DFT-HSE06 run on Y₆Co₄AgAu (No. 139) (remark: doubtful) finished: volume = 21.6 Å³/atom
DFT-PBEsol run on DyRu2BP (Cmcm) finished: volume = 14.6 Å³/atom
MACE-MPA-0 (machine-learned potential) run on Sc4S2SeTe3 (Imm2) finished: volume = 24.3 Å³/atom
SevenNet-l3i5 (machine-learned potential) run on LaCuSeSO8 (P3m1) finished: volume = 14.5 Å³/atom